Crystal; Symmetry; System; Theory; PBEsol band gap [eV]
orthorhombic Co1 Li4 O4; Cmcm; compare: mixture; GGA-PBEsol; 0.57